First-principles data

At the r2SCAN level, Hf substituting for Nb (site 5 of 7) in Nb13Pd3 (Amm2) (1 in 26) shows a substitution energy of -0.03 eV.

According to r2SCAN, zinc at the gallium position (ZnGa) in LaPt₄CuGa₂ (R-3m) (25% Zn doping) has a density of states within about 0.4 eV of the Fermi level of 0.403 states/eV per atom.

At the BEEF-vdW level, the (010) surface of La2YRhPd2Sn3 (Amm2) (13.1 Å film) shows a work function of 2.95 eV.

At the GAM level, vanadium at the chromium position in CrN₂ (P6₃/mmc) (1 of 18 replaced) shows a substitution energy of -0.85 eV.

According to r2SCAN, the (10-10) LaAg₃Sb₂ surface (P-3m1) (12.0 Å slab) has a surface energy of 0.81 J/m².

At the HSE12s level, MgAgP (F-43m) shows a calculated band gap of 0.81 eV.

According to evGW0@r²SCAN, TlCl (Fm-3m) has a calculated smallest direct gap of 4.146 eV. Experimentally, TlCl (Pm-3m) has a smallest direct gap of 3.42 eV.

At the HSE06 level, the (001) surface of Co3Si (Cmcm) (5.5 Å film) (remark: doubtful: the cells may be in different spin or electronic states, so their differences needn't come from the stated change) shows a density of states within about 0.2 eV of the Fermi level of 0.166 states/eV per atom, a spin polarisation near the Fermi level of 64.03 % and a largest spin moment on one atom of 1.807 μB.

According to PBEsol, the neutral antimony vacancy (VSb) (next to 2 B) in InB₄Sb₅ (Cm) (supercell size: 30 atoms) has a largest shift of a host atom of 0.707 Å.

At the PBEsol level, BaSr7Pb2Te10 (Amm2) shows a mean electron mass of 0.18 electron masses.

At the HSE06 level, TlCdCl3 (Imma) shows a calculated widest gap near the Fermi level of 3.491 eV and a calculated gap between filled and empty levels of 3.491 eV.

According to r2SCAN, the neutral rhodium vacancy (VRh) (site 1 of 4) in Rh₉Co₂Zn (P4/mmm) (supercell size: 48 atoms) has a mean outward shift of the defect site's first shell of neighbours of -0.027 Å and a largest shift of a host atom of 0.053 Å.

At the r2SCAN level, the neutral strontium vacancy (VSr) in Sr₂ZrAlO₆ (Fm-3m) (supercell size: 30 atoms) shows a mean outward shift of the defect site's first shell of neighbours of 0.057 Å and a largest shift of a host atom of 0.102 Å.

According to HSE12, the (100) Y₅CS₅ surface (C2/m) (5.7 Å slab) has a work function of 3.15 eV.

At the HSE06 level, lead at the niobium position (PbNb) in 1T-NbSe₂ (P-3m1) (11.1% Pb doping) (remark: doubtful: a reported test of magnetic order or of stability may not show what is said of it) shows a density of states within about 0.4 eV of the Fermi level of 0.249 states/eV per atom.

At the LDA level, the (11-20) surface of HgZn2Te3 (P3m1) (8.8 Å film) shows a calculated smallest direct gap of 1.419 eV.